Formula, Space group, Functional, Result, expt.
Ag3Zn3AlSn, Pm, DFT (PBEsol), density 7.985 g/cm³; average nearest-neighbor distance 2.692 Å; lattice parameter a 3.113 Å; b-axis length 8.287 Å; length of lattice vector c 5.365 Å; conventional-cell β 90.05 degrees, -
IrNiSi, P63/mmc, DFT (PBEsol), density 12.88 g/cm³; average nearest-neighbor distance 2.391 Å; lattice parameter a 3.928 Å; length of lattice vector c 5.381 Å; average distance from the Ir site to its 14 nearest neighbors 2.645 Å, -
CuBiS2, Amm2, DFT (PBEsol), density 7.143 g/cm³; average nearest-neighbor distance 2.486 Å; lattice parameter a 3.568 Å; b-axis length 3.588 Å; length of lattice vector c 12.23 Å; average distance from the Bi site to its 8 nearest neighbors 2.904 Å, "CuBiS2 (emplectite, Pnma): density 6.38 g/cm³ (298 K)"
WSi2C3, P3m1, DFT (PBEsol), density 6.849 g/cm³; average nearest-neighbor distance 1.914 Å; lattice parameter a 3.084 Å; length of lattice vector c 16.25 Å; average distance from the W site to its 4 nearest neighbors 2.049 Å, -
NiPt, R-3m, DFT (PBEsol), density 16.21 g/cm³; average nearest-neighbor distance 2.603 Å; lattice parameter a 2.677 Å; length of lattice vector c 12.56 Å; average distance from the Pt site to its 12 nearest neighbors 2.640 Å, -
Ag2PdSiO4, I-4m2, DFT (PBEsol), density 7.367 g/cm³; average nearest-neighbor distance 1.963 Å; lattice parameter a 4.477 Å; length of lattice vector c 9.316 Å; average distance from the Si site to its 2 nearest neighbors 1.619 Å, -
Ag2TaNbO6, Cm, DFT (PBE), density 7.583 g/cm³; average nearest-neighbor distance 2.079 Å; lattice parameter a 5.675 Å; b-axis length 5.666 Å; length of lattice vector c 7.975 Å; conventional-cell β 90.08 degrees, -
In2Ga3AuSb6, P3m1, DFT-LDA, density 6.365 g/cm³; average nearest-neighbor distance 2.654 Å; lattice parameter a 4.364 Å; length of lattice vector c 21.61 Å; average distance from the Au site to its 4 nearest neighbors 2.647 Å, -
Sc2InGaN4, P4/mmm, DFT (PBEsol), density 6.104 g/cm³; average nearest-neighbor distance 2.148 Å; lattice parameter a 3.167 Å; length of lattice vector c 8.966 Å; average distance from the Ga site to its 6 nearest neighbors 2.194 Å, -
Zr2NbVSi4, Pmmm, DFT (PBE), density 5.585 g/cm³; average nearest-neighbor distance 2.647 Å; lattice parameter a 3.689 Å; b-axis length 4.609 Å; length of lattice vector c 7.671 Å; average distance from the Zr site to its 12 nearest neighbors 2.870 Å, -
Ta2ZrSi6, C222, DFT (PBE), density 7.505 g/cm³; average nearest-neighbor distance 2.610 Å; lattice parameter a 4.888 Å; b-axis length 8.399 Å; length of lattice vector c 6.700 Å; average distance from the Zr site to its 10 nearest neighbors 2.759 Å, -
Cd7Ge, P4/mmm, r2SCAN meta-GGA, density 8.275 g/cm³; average nearest-neighbor distance 3.114 Å; lattice parameter a 4.403 Å; length of lattice vector c 8.896 Å; average distance from the Ge site to its 12 nearest neighbors 3.120 Å, -